Relaxed structures from a DFT study of the reaction O-SnBr3* + H2O → O-SnBr2(OH)* + HBr (co-reactant's ligand exchange; following O-H* + SnBr4 → O-SnBr3* + HBr; the grafted Sn is bonded to one O and one OH of the surface) on hydroxylated wurtzite ZnO(0001), with 5.6 bridging OH per nm²

They can include metastable forms and reference structures, such as a clean host or a free molecule. Learned potentials proposed many of the starting structures, and made any amorphous part.

A slab (Br3H11O54SnZn48), relaxed in r2SCAN+rVV10 with the first 54 atoms held:
117
Lattice="11.174 0 0 -5.587 9.677 0 0 0 27.5" pbc="T T F"
H 0.863 1.576 6
H 6.45 1.576 6
H 0.863 4.802 6
H 6.45 4.802 6
H 0.863 8.027 6
H 6.45 8.027 6
O 0.86 1.577 6.964
O 6.447 1.577 6.964
O 3.672 3.197 6.997
O 9.259 3.197 6.997
O 0.86 4.803 6.964
O 6.447 4.803 6.964
O -1.915 6.423 6.997
O 3.672 6.423 6.997
O 0.86 8.028 6.964
O 6.447 8.029 6.964
O -1.915 9.648 6.997
O 3.672 9.648 6.997
Zn 4.475 1.585 7.592
Zn 10.062 1.585 7.592
Zn 1.898 3.19 7.626
Zn 7.486 3.19 7.626
Zn -1.112 4.81 7.592
Zn 4.475 4.81 7.592
Zn -3.688 6.416 7.626
Zn 1.898 6.416 7.626
Zn -1.112 8.036 7.592
Zn 4.475 8.036 7.592
Zn -3.688 9.642 7.626
Zn 1.898 9.642 7.626
O 4.606 1.587 9.586
O 10.193 1.587 9.586
O 1.752 3.179 9.559
O 7.339 3.179 9.559
O -0.981 4.812 9.586
O 4.606 4.812 9.586
O 1.752 6.405 9.559
O 7.339 6.405 9.559
O -0.981 8.038 9.586
O 4.606 8.038 9.586
O -3.836 9.63 9.559
O 1.752 9.63 9.559
Zn 3.638 3.2 10.166
Zn 9.225 3.2 10.166
Zn -1.949 6.425 10.166
Zn 3.638 6.425 10.166
Zn -1.949 9.651 10.166
Zn 3.638 9.651 10.166
Zn 0.864 1.565 10.272
Zn 6.451 1.565 10.272
Zn 0.864 4.791 10.272
Zn 6.451 4.79 10.272
Zn 0.864 8.016 10.272
Zn 6.451 8.016 10.272
O 9.199 0.002 12.129
O 3.597 3.181 12.124
O 9.194 3.208 12.147
O -1.966 6.381 12.136
O 3.612 6.436 12.128
O 0.906 1.541 12.225
O 6.439 1.593 12.213
O 0.89 4.816 12.242
O 6.426 4.777 12.204
O 6.471 8.025 12.226
O 0.863 8.066 12.229
O -1.991 9.607 12.152
Zn 4.538 1.567 12.727
Zn 10.176 1.604 12.729
Zn 4.532 4.798 12.732
Zn 4.558 8.058 12.702
Zn -1.008 4.792 12.793
Zn 7.367 6.374 12.845
Zn -1.04 7.998 12.75
Zn 7.383 0.011 12.893
Zn 1.791 3.17 12.911
Zn 7.361 3.192 12.918
Zn 1.799 6.459 12.882
Zn -3.791 9.616 12.965
O 4.55 8.116 14.637
O 4.472 1.518 14.657
O -0.929 1.662 14.657
O 4.439 4.807 14.66
O -1.055 7.889 14.708
O -0.949 4.781 14.763
O 7.342 6.298 14.798
O 7.41 0.096 14.872
O 1.784 3.154 14.883
O 7.345 3.203 14.886
O 1.83 6.6 14.875
O -3.785 9.519 15.014
Zn 9.295 0.055 15.34
Zn 9.228 3.19 15.331
Zn 3.73 6.483 15.345
Zn 3.675 3.154 15.412
Zn 0.95 4.878 15.391
Zn -1.973 6.315 15.378
Zn 6.336 7.878 15.41
Zn 0.771 8.176 15.423
Zn -1.849 9.555 15.402
Zn 0.807 1.486 15.589
Zn 6.249 1.624 15.567
Zn 6.229 4.772 15.572
O 5.31 3.176 16.682
O 5.35 6.506 16.654
O -0.208 9.53 16.675
O 10.383 0.427 16.932
H 9.981 1.902 17.325
O -1.482 2.879 17.29
O 0.915 5.334 17.257
H 5.191 3.152 17.636
H 5.323 6.5 17.615
H -0.292 9.394 17.623
H 4.926 9.516 17.681
Br -2.288 5.972 17.838
Br 1.75 2.164 17.952
Sn -0.214 4.134 18.199
Br -0.436 3.992 20.644

A slab (Br3H13O55SnZn48), relaxed in r2SCAN+rVV10 with the first 54 atoms held:
120
Lattice="11.174 0 0 -5.587 9.677 0 0 0 27.5" pbc="T T F"
H 0.863 1.576 6
H 6.45 1.576 6
H 0.863 4.802 6
H 6.45 4.802 6
H 0.863 8.027 6
H 6.45 8.027 6
O 0.86 1.577 6.964
O 6.447 1.577 6.964
O 3.672 3.197 6.997
O 9.259 3.197 6.997
O 0.86 4.803 6.964
O 6.447 4.803 6.964
O -1.915 6.423 6.997
O 3.672 6.423 6.997
O 0.86 8.028 6.964
O 6.447 8.029 6.964
O -1.915 9.648 6.997
O 3.672 9.648 6.997
Zn 4.475 1.585 7.592
Zn 10.062 1.585 7.592
Zn 1.898 3.19 7.626
Zn 7.486 3.19 7.626
Zn -1.112 4.81 7.592
Zn 4.475 4.81 7.592
Zn -3.688 6.416 7.626
Zn 1.898 6.416 7.626
Zn -1.112 8.036 7.592
Zn 4.475 8.036 7.592
Zn -3.688 9.642 7.626
Zn 1.898 9.642 7.626
O 4.606 1.587 9.586
O 10.193 1.587 9.586
O 1.752 3.179 9.559
O 7.339 3.179 9.559
O -0.981 4.812 9.586
O 4.606 4.812 9.586
O 1.752 6.405 9.559
O 7.339 6.405 9.559
O -0.981 8.038 9.586
O 4.606 8.038 9.586
O -3.836 9.63 9.559
O 1.752 9.63 9.559
Zn 3.638 3.2 10.166
Zn 9.225 3.2 10.166
Zn -1.949 6.425 10.166
Zn 3.638 6.425 10.166
Zn -1.949 9.651 10.166
Zn 3.638 9.651 10.166
Zn 0.864 1.565 10.272
Zn 6.451 1.565 10.272
Zn 0.864 4.791 10.272
Zn 6.451 4.79 10.272
Zn 0.864 8.016 10.272
Zn 6.451 8.016 10.272
O 3.631 3.216 12.128
O -1.942 6.371 12.123
O -1.997 9.625 12.139
O 0.896 1.542 12.24
O 6.441 1.607 12.203
O 9.198 3.179 12.162
O 0.88 4.801 12.227
O 6.429 4.77 12.2
O 3.611 6.458 12.153
O 6.446 8.01 12.229
O 0.852 8.08 12.206
O 3.641 9.657 12.154
Zn 4.546 1.575 12.72
Zn -1.048 8.01 12.724
Zn 10.171 1.591 12.792
Zn -1.014 4.772 12.797
Zn 4.553 4.833 12.776
Zn 7.386 6.367 12.811
Zn 1.764 6.459 12.835
Zn 4.565 8.052 12.813
Zn 7.383 0.018 12.853
Zn 1.817 3.177 12.859
Zn 7.361 3.196 12.942
Zn -3.794 9.592 12.943
O 4.466 1.546 14.646
O 4.488 4.916 14.72
O 7.426 6.267 14.734
O -1.082 7.93 14.666
O 7.381 0.099 14.809
O -0.918 1.591 14.757
O 1.857 3.172 14.833
O -0.941 4.735 14.765
O 1.677 6.587 14.807
O 4.577 8.092 14.806
O 7.338 3.198 14.902
O -3.795 9.482 14.971
Zn -1.919 6.319 15.346
Zn 3.56 6.505 15.329
Zn 9.24 0.034 15.377
Zn 0.915 1.539 15.427
Zn 3.734 3.215 15.385
Zn 9.214 3.172 15.426
Zn 0.925 4.849 15.386
Zn 0.732 8.219 15.374
Zn -1.867 9.582 15.389
Zn 6.418 7.788 15.477
Zn 6.245 1.622 15.577
Zn 6.291 4.805 15.636
O -0.217 9.57 16.643
O 5.292 3.181 16.696
O 5.947 6.441 16.946
O -1.693 2.968 17.342
O 1.197 4.871 17.301
O 3.282 6.519 17.331
O 9.109 0.464 17.351
H 9.327 1.469 17.47
H 2.596 5.842 17.572
H 4.186 6.278 17.623
H 6.637 6.431 17.622
H -0.267 9.42 17.592
H 5.178 3.145 17.65
Br -1.793 6.314 17.833
Br 1.28 1.547 17.883
H 4.094 9.654 17.953
Sn -0.247 3.947 18.166
Br -0.262 3.962 20.628

A slab (Br3H13O55SnZn48), relaxed in r2SCAN+rVV10 with the first 54 atoms held:
120
Lattice="11.174 0 0 -5.587 9.677 0 0 0 27.5" pbc="T T F"
H 0.863 1.576 6
H 6.45 1.576 6
H 0.863 4.802 6
H 6.45 4.802 6
H 0.863 8.027 6
H 6.45 8.027 6
O 0.86 1.577 6.964
O 6.447 1.577 6.964
O 3.672 3.197 6.997
O 9.259 3.197 6.997
O 0.86 4.803 6.964
O 6.447 4.803 6.964
O -1.915 6.423 6.997
O 3.672 6.423 6.997
O 0.86 8.028 6.964
O 6.447 8.029 6.964
O -1.915 9.648 6.997
O 3.672 9.648 6.997
Zn 4.475 1.585 7.592
Zn 10.062 1.585 7.592
Zn 1.898 3.19 7.626
Zn 7.486 3.19 7.626
Zn -1.112 4.81 7.592
Zn 4.475 4.81 7.592
Zn -3.688 6.416 7.626
Zn 1.898 6.416 7.626
Zn -1.112 8.036 7.592
Zn 4.475 8.036 7.592
Zn -3.688 9.642 7.626
Zn 1.898 9.642 7.626
O 4.606 1.587 9.586
O 10.193 1.587 9.586
O 1.752 3.179 9.559
O 7.339 3.179 9.559
O -0.981 4.812 9.586
O 4.606 4.812 9.586
O 1.752 6.405 9.559
O 7.339 6.405 9.559
O -0.981 8.038 9.586
O 4.606 8.038 9.586
O -3.836 9.63 9.559
O 1.752 9.63 9.559
Zn 3.638 3.2 10.166
Zn 9.225 3.2 10.166
Zn -1.949 6.425 10.166
Zn 3.638 6.425 10.166
Zn -1.949 9.651 10.166
Zn 3.638 9.651 10.166
Zn 0.864 1.565 10.272
Zn 6.451 1.565 10.272
Zn 0.864 4.791 10.272
Zn 6.451 4.79 10.272
Zn 0.864 8.016 10.272
Zn 6.451 8.016 10.272
O 3.632 3.215 12.127
O -1.944 6.369 12.123
O 3.612 6.453 12.149
O -1.997 9.626 12.14
O 0.896 1.541 12.239
O 6.443 1.61 12.207
O 9.2 3.178 12.162
O 0.876 4.802 12.225
O 6.429 4.769 12.202
O 6.452 8.011 12.226
O 0.849 8.084 12.206
O 3.638 9.66 12.155
Zn 4.546 1.575 12.722
Zn -1.052 8.007 12.723
Zn 10.174 1.593 12.796
Zn -1.017 4.771 12.802
Zn 4.554 4.83 12.781
Zn 7.384 6.367 12.815
Zn 1.763 6.46 12.823
Zn 4.568 8.049 12.797
Zn 7.381 0.02 12.857
Zn 1.817 3.178 12.855
Zn 7.367 3.199 12.948
Zn -3.795 9.592 12.947
O 4.468 1.543 14.649
O 4.483 4.911 14.726
O 7.418 6.271 14.738
O -1.09 7.923 14.665
O 7.375 0.098 14.821
O -0.909 1.589 14.762
O 1.855 3.182 14.825
O -0.946 4.732 14.77
O 1.679 6.592 14.789
O 4.58 8.085 14.78
O 7.351 3.202 14.911
O -3.796 9.484 14.976
Zn 3.561 6.508 15.316
Zn 9.245 0.023 15.35
Zn 0.923 1.543 15.433
Zn 3.727 3.21 15.395
Zn 9.225 3.166 15.45
Zn 0.925 4.859 15.373
Zn -1.928 6.313 15.357
Zn 0.723 8.209 15.367
Zn -1.866 9.578 15.389
Zn 6.409 7.793 15.484
Zn 6.246 1.631 15.568
Zn 6.287 4.809 15.641
O 5.297 3.173 16.697
O -0.217 9.548 16.656
O 5.923 6.439 16.941
O 9.386 0.42 17.315
O 1.201 4.956 17.286
O 3.257 6.628 17.317
O -1.611 2.932 17.356
H 9.469 1.441 17.479
H 5.171 3.138 17.649
H 2.582 5.939 17.558
H 4.165 6.399 17.611
H 6.598 6.439 17.632
H -0.335 9.365 17.594
Br -1.823 6.28 17.837
Br 1.465 1.67 17.86
H 8.838 0.009 17.987
Sn -0.175 3.943 18.165
Br -0.194 3.981 20.627

A slab (Br3H13O55SnZn48), relaxed in r2SCAN+rVV10 with the first 54 atoms held:
120
Lattice="11.174 0 0 -5.587 9.677 0 0 0 27.5" pbc="T T F"
H 0.863 1.576 6
H 6.45 1.576 6
H 0.863 4.802 6
H 6.45 4.802 6
H 0.863 8.027 6
H 6.45 8.027 6
O 0.86 1.577 6.964
O 6.447 1.577 6.964
O 3.672 3.197 6.997
O 9.259 3.197 6.997
O 0.86 4.803 6.964
O 6.447 4.803 6.964
O -1.915 6.423 6.997
O 3.672 6.423 6.997
O 0.86 8.028 6.964
O 6.447 8.029 6.964
O -1.915 9.648 6.997
O 3.672 9.648 6.997
Zn 4.475 1.585 7.592
Zn 10.062 1.585 7.592
Zn 1.898 3.19 7.626
Zn 7.486 3.19 7.626
Zn -1.112 4.81 7.592
Zn 4.475 4.81 7.592
Zn -3.688 6.416 7.626
Zn 1.898 6.416 7.626
Zn -1.112 8.036 7.592
Zn 4.475 8.036 7.592
Zn -3.688 9.642 7.626
Zn 1.898 9.642 7.626
O 4.606 1.587 9.586
O 10.193 1.587 9.586
O 1.752 3.179 9.559
O 7.339 3.179 9.559
O -0.981 4.812 9.586
O 4.606 4.812 9.586
O 1.752 6.405 9.559
O 7.339 6.405 9.559
O -0.981 8.038 9.586
O 4.606 8.038 9.586
O -3.836 9.63 9.559
O 1.752 9.63 9.559
Zn 3.638 3.2 10.166
Zn 9.225 3.2 10.166
Zn -1.949 6.425 10.166
Zn 3.638 6.425 10.166
Zn -1.949 9.651 10.166
Zn 3.638 9.651 10.166
Zn 0.864 1.565 10.272
Zn 6.451 1.565 10.272
Zn 0.864 4.791 10.272
Zn 6.451 4.79 10.272
Zn 0.864 8.016 10.272
Zn 6.451 8.016 10.272
O 9.195 0.019 12.128
O 3.628 3.222 12.133
O -1.972 6.366 12.126
O -2 9.599 12.127
O 0.896 1.557 12.239
O 6.422 1.583 12.19
O 9.207 3.194 12.158
O 0.884 4.829 12.245
O 6.433 4.787 12.226
O 3.624 6.419 12.154
O 0.883 8.03 12.218
O 6.449 8.027 12.217
Zn 4.525 1.562 12.694
Zn -1.03 7.991 12.696
Zn 4.539 8.066 12.713
Zn 10.171 1.596 12.786
Zn -1.01 4.79 12.81
Zn 4.552 4.815 12.83
Zn 7.374 6.404 12.842
Zn 1.811 3.195 12.87
Zn 7.361 3.164 12.879
Zn 1.816 6.446 12.935
Zn -3.795 9.608 12.938
Zn 1.775 9.674 12.855
O 4.426 1.479 14.602
O -1.038 7.875 14.625
O 4.504 8.196 14.635
O 7.318 0.077 14.808
O -0.937 1.629 14.754
O 7.298 3.11 14.842
O 1.852 3.194 14.842
O -0.972 4.767 14.781
O 4.55 4.834 14.813
O 7.367 6.401 14.808
O 1.857 6.557 14.944
O -3.795 9.53 14.961
Zn 9.189 0.07 15.33
Zn 0.9 1.576 15.441
Zn 3.719 3.139 15.42
Zn 9.19 3.179 15.392
Zn 6.43 4.8 15.408
Zn -1.939 6.349 15.398
Zn 0.76 8.141 15.408
Zn -1.862 9.503 15.365
Zn 6.178 1.554 15.549
Zn 0.926 4.858 15.453
Zn 3.771 6.541 15.481
Zn 6.299 7.951 15.476
O -0.268 9.411 16.662
O 5.136 7.097 16.846
O 5.001 2.692 16.913
O 9.003 0.487 17.319
O 9.148 3.127 17.348
O 0.986 4.866 17.348
O 6.656 4.533 17.411
H 9.094 1.488 17.452
H 5.992 3.775 17.464
H 5.522 6.483 17.482
H 4.625 2.106 17.578
H 7.539 4.126 17.565
H -0.372 9.151 17.584
H 9.703 0.088 17.852
Br 0.987 1.551 17.894
Br -1.885 6.496 17.853
Sn -0.509 4.037 18.18
Br -0.652 3.925 20.631

A slab (Br3H13O55SnZn48), relaxed in r2SCAN+rVV10 with the first 54 atoms held:
120
Lattice="11.174 0 0 -5.587 9.677 0 0 0 27.5" pbc="T T F"
H 0.863 1.576 6
H 6.45 1.576 6
H 0.863 4.802 6
H 6.45 4.802 6
H 0.863 8.027 6
H 6.45 8.027 6
O 0.86 1.577 6.964
O 6.447 1.577 6.964
O 3.672 3.197 6.997
O 9.259 3.197 6.997
O 0.86 4.803 6.964
O 6.447 4.803 6.964
O -1.915 6.423 6.997
O 3.672 6.423 6.997
O 0.86 8.028 6.964
O 6.447 8.029 6.964
O -1.915 9.648 6.997
O 3.672 9.648 6.997
Zn 4.475 1.585 7.592
Zn 10.062 1.585 7.592
Zn 1.898 3.19 7.626
Zn 7.486 3.19 7.626
Zn -1.112 4.81 7.592
Zn 4.475 4.81 7.592
Zn -3.688 6.416 7.626
Zn 1.898 6.416 7.626
Zn -1.112 8.036 7.592
Zn 4.475 8.036 7.592
Zn -3.688 9.642 7.626
Zn 1.898 9.642 7.626
O 4.606 1.587 9.586
O 10.193 1.587 9.586
O 1.752 3.179 9.559
O 7.339 3.179 9.559
O -0.981 4.812 9.586
O 4.606 4.812 9.586
O 1.752 6.405 9.559
O 7.339 6.405 9.559
O -0.981 8.038 9.586
O 4.606 8.038 9.586
O -3.836 9.63 9.559
O 1.752 9.63 9.559
Zn 3.638 3.2 10.166
Zn 9.225 3.2 10.166
Zn -1.949 6.425 10.166
Zn 3.638 6.425 10.166
Zn -1.949 9.651 10.166
Zn 3.638 9.651 10.166
Zn 0.864 1.565 10.272
Zn 6.451 1.565 10.272
Zn 0.864 4.791 10.272
Zn 6.451 4.79 10.272
Zn 0.864 8.016 10.272
Zn 6.451 8.016 10.272
O 9.183 0.015 12.145
O 3.604 3.204 12.111
O -1.95 6.401 12.149
O 3.636 6.459 12.121
O -1.982 9.6 12.148
O 0.891 1.54 12.242
O 6.432 1.595 12.2
O 9.202 3.193 12.162
O 0.865 4.804 12.227
O 6.457 4.773 12.196
O 0.861 8.039 12.232
O 6.456 8.02 12.23
Zn 4.534 1.573 12.706
Zn 4.561 4.815 12.699
Zn 4.551 8.083 12.736
Zn 10.166 1.599 12.792
Zn -1.026 4.791 12.814
Zn 1.815 6.42 12.842
Zn 7.379 6.375 12.843
Zn -1.03 8.01 12.807
Zn 7.347 0.006 12.882
Zn 1.799 3.183 12.866
Zn 7.361 3.177 12.929
Zn -3.78 9.604 12.947
O 4.426 1.572 14.615
O 4.508 4.859 14.616
O 4.531 8.192 14.688
O 10.237 1.614 14.76
O 1.819 3.195 14.84
O -0.981 4.777 14.786
O 7.367 6.306 14.794
O 1.891 6.458 14.814
O -1.009 7.95 14.787
O 7.28 0.071 14.857
O 7.313 3.156 14.883
O -3.785 9.517 14.983
Zn 9.175 0.076 15.342
Zn 3.708 3.233 15.346
Zn 3.769 6.496 15.345
Zn 0.891 1.556 15.446
Zn 9.184 3.186 15.42
Zn 0.913 4.845 15.421
Zn -1.955 6.354 15.409
Zn 6.351 7.878 15.407
Zn 0.871 8.051 15.362
Zn -1.854 9.616 15.463
Zn 6.165 1.617 15.603
Zn 6.269 4.773 15.563
O 5.37 6.538 16.643
O 5.264 3.286 16.686
O 5.077 0.257 16.918
O 9.169 0.402 17.33
O 9.354 2.922 17.34
O 0.822 5.158 17.327
O 1.067 7.768 17.357
H 9.258 1.424 17.479
H 0.879 6.791 17.525
H 4.7 0.774 17.638
H 5.159 3.352 17.64
H 5.327 6.639 17.599
H 0.318 8.324 17.646
H 8.399 0.072 17.807
Br 1.295 1.831 17.872
Br -2.256 6.225 17.87
Sn -0.488 4.035 18.184
Br -0.497 4.012 20.645

A slab (Br3H11O54SnZn48), relaxed in r2SCAN+rVV10 with the first 54 atoms held:
117
Lattice="11.174 0 0 -5.587 9.677 0 0 0 27.5" pbc="T T F"
H 0.863 1.576 6
H 6.45 1.576 6
H 0.863 4.802 6
H 6.45 4.802 6
H 0.863 8.027 6
H 6.45 8.027 6
O 0.86 1.577 6.964
O 6.447 1.577 6.964
O 3.672 3.197 6.997
O 9.259 3.197 6.997
O 0.86 4.803 6.964
O 6.447 4.803 6.964
O -1.915 6.423 6.997
O 3.672 6.423 6.997
O 0.86 8.028 6.964
O 6.447 8.029 6.964
O -1.915 9.648 6.997
O 3.672 9.648 6.997
Zn 4.475 1.585 7.592
Zn 10.062 1.585 7.592
Zn 1.898 3.19 7.626
Zn 7.486 3.19 7.626
Zn -1.112 4.81 7.592
Zn 4.475 4.81 7.592
Zn -3.688 6.416 7.626
Zn 1.898 6.416 7.626
Zn -1.112 8.036 7.592
Zn 4.475 8.036 7.592
Zn -3.688 9.642 7.626
Zn 1.898 9.642 7.626
O 4.606 1.587 9.586
O 10.193 1.587 9.586
O 1.752 3.179 9.559
O 7.339 3.179 9.559
O -0.981 4.812 9.586
O 4.606 4.812 9.586
O 1.752 6.405 9.559
O 7.339 6.405 9.559
O -0.981 8.038 9.586
O 4.606 8.038 9.586
O -3.836 9.63 9.559
O 1.752 9.63 9.559
Zn 3.638 3.2 10.166
Zn 9.225 3.2 10.166
Zn -1.949 6.425 10.166
Zn 3.638 6.425 10.166
Zn -1.949 9.651 10.166
Zn 3.638 9.651 10.166
Zn 0.864 1.565 10.272
Zn 6.451 1.565 10.272
Zn 0.864 4.791 10.272
Zn 6.451 4.79 10.272
Zn 0.864 8.016 10.272
Zn 6.451 8.016 10.272
O 9.202 0.008 12.139
O 3.614 3.191 12.12
O -1.966 6.369 12.13
O 3.61 6.454 12.141
O -1.987 9.607 12.142
O 0.897 1.547 12.238
O 6.431 1.603 12.202
O 9.213 3.19 12.156
O 0.889 4.829 12.239
O 6.433 4.777 12.198
O 0.863 8.046 12.224
O 6.453 8.015 12.229
Zn 4.536 1.565 12.726
Zn 4.542 4.815 12.727
Zn -1.043 7.989 12.734
Zn 4.551 8.069 12.746
Zn 10.174 1.596 12.791
Zn -1.008 4.786 12.807
Zn 7.374 6.369 12.844
Zn 7.363 0.007 12.852
Zn 1.802 3.191 12.871
Zn 7.372 3.193 12.907
Zn 1.801 6.455 12.916
Zn -3.788 9.603 12.939
O 4.457 1.513 14.655
O 4.463 4.845 14.653
O -1.068 7.878 14.678
O 4.537 8.168 14.701
O 7.328 0.093 14.812
O -0.916 1.605 14.753
O 1.835 3.192 14.841
O -0.946 4.76 14.771
O 7.355 6.288 14.792
O 7.346 3.198 14.86
O 1.827 6.587 14.925
O -3.782 9.501 14.97
Zn 9.203 0.067 15.343
Zn 3.711 3.183 15.376
Zn 9.218 3.186 15.414
Zn 0.93 4.868 15.449
Zn -1.963 6.305 15.397
Zn 3.738 6.496 15.383
Zn 6.357 7.862 15.41
Zn 0.742 8.17 15.404
Zn -1.848 9.539 15.4
Zn 0.908 1.553 15.451
Zn 6.245 1.636 15.531
Zn 6.253 4.769 15.569
O 5.314 3.175 16.665
O 5.377 6.505 16.654
O -0.22 9.488 16.689
O 9.146 0.45 17.321
O 9.4 2.915 17.33
O 0.983 4.995 17.345
H 9.293 1.496 17.44
H 5.21 3.154 17.621
H 5.36 6.584 17.612
H -0.394 9.268 17.61
H 8.343 0.217 17.797
Br -2.113 6.234 17.847
Br 1.298 1.65 17.872
Sn -0.38 3.961 18.183
Br -0.487 3.898 20.641

A slab (Br2H12O55SnZn48), relaxed in r2SCAN+rVV10 with the first 54 atoms held:
118
Lattice="11.174 0 0 -5.587 9.677 0 0 0 27.5" pbc="T T F"
H 0.863 1.576 6
H 6.45 1.576 6
H 0.863 4.802 6
H 6.45 4.802 6
H 0.863 8.027 6
H 6.45 8.027 6
O 0.86 1.577 6.964
O 6.447 1.577 6.964
O 3.672 3.197 6.997
O 9.259 3.197 6.997
O 0.86 4.803 6.964
O 6.447 4.803 6.964
O -1.915 6.423 6.997
O 3.672 6.423 6.997
O 0.86 8.028 6.964
O 6.447 8.029 6.964
O -1.915 9.648 6.997
O 3.672 9.648 6.997
Zn 4.475 1.585 7.592
Zn 10.062 1.585 7.592
Zn 1.898 3.19 7.626
Zn 7.486 3.19 7.626
Zn -1.112 4.81 7.592
Zn 4.475 4.81 7.592
Zn -3.688 6.416 7.626
Zn 1.898 6.416 7.626
Zn -1.112 8.036 7.592
Zn 4.475 8.036 7.592
Zn -3.688 9.642 7.626
Zn 1.898 9.642 7.626
O 4.606 1.587 9.586
O 10.193 1.587 9.586
O 1.752 3.179 9.559
O 7.339 3.179 9.559
O -0.981 4.812 9.586
O 4.606 4.812 9.586
O 1.752 6.405 9.559
O 7.339 6.405 9.559
O -0.981 8.038 9.586
O 4.606 8.038 9.586
O -3.836 9.63 9.559
O 1.752 9.63 9.559
Zn 3.638 3.2 10.166
Zn 9.225 3.2 10.166
Zn -1.949 6.425 10.166
Zn 3.638 6.425 10.166
Zn -1.949 9.651 10.166
Zn 3.638 9.651 10.166
Zn 0.864 1.565 10.272
Zn 6.451 1.565 10.272
Zn 0.864 4.791 10.272
Zn 6.451 4.79 10.272
Zn 0.864 8.016 10.272
Zn 6.451 8.016 10.272
O 9.207 0.007 12.136
O 3.611 3.193 12.12
O -1.962 6.372 12.134
O 3.603 6.456 12.142
O -1.985 9.606 12.141
O 0.899 1.55 12.236
O 6.43 1.595 12.198
O 9.209 3.195 12.156
O 0.888 4.828 12.243
O 6.43 4.778 12.197
O 0.867 8.044 12.226
O 6.453 8.011 12.229
Zn 4.537 1.566 12.723
Zn 4.539 4.818 12.723
Zn -1.038 7.993 12.74
Zn 4.55 8.068 12.745
Zn 10.173 1.599 12.782
Zn -1.007 4.785 12.814
Zn 7.376 6.367 12.841
Zn 7.37 0.007 12.854
Zn 1.802 3.191 12.878
Zn 7.364 3.187 12.901
Zn 1.796 6.452 12.929
Zn -3.788 9.603 12.931
O 4.454 1.521 14.649
O 4.459 4.855 14.649
O -0.918 1.615 14.739
O -1.056 7.89 14.689
O 4.544 8.165 14.702
O 7.356 0.097 14.81
O 7.322 3.186 14.849
O -0.949 4.758 14.782
O 7.36 6.282 14.792
O 1.835 3.187 14.851
O 1.818 6.58 14.944
O -3.782 9.498 14.957
Zn 9.22 0.069 15.355
Zn 0.903 1.552 15.447
Zn 3.714 3.189 15.369
Zn 9.195 3.177 15.393
Zn -1.957 6.314 15.383
Zn 3.733 6.501 15.386
Zn 6.365 7.858 15.399
Zn 0.759 8.191 15.412
Zn -1.856 9.551 15.398
Zn 0.927 4.859 15.478
Zn 6.238 1.619 15.558
Zn 6.249 4.762 15.557
O 5.302 3.193 16.667
O 5.376 6.518 16.659
O -0.216 9.547 16.657
O 9.169 0.412 17.347
O 9.272 2.922 17.318
H 9.218 1.459 17.431
O 0.962 4.885 17.379
H 5.211 3.181 17.624
H 5.379 6.548 17.62
H -0.286 9.415 17.608
H 9.973 0.126 17.801
Br 1.161 1.493 17.88
Br -2.117 6.272 17.851
Sn -0.527 3.986 18.165
O -0.63 3.832 20.11
H 0.161 4.195 20.523
